Simulation summary

PBE+U predicts that CoAu2O4 (Pnma) has a volume of 14 Å³ per atom.